Computed values

DFT (PBEsol) gives Fe replacing Ti (12-fold site) in Se4Ti5 (space group I4/m) (1 out of 15) an energy of substitution of 0.86 eV. HSE06 hybrid DFT gives Ga replacing Zn in In2TiZn (space group P4/mmm) (1 out of 8) an energy of substitution of 0.18 eV.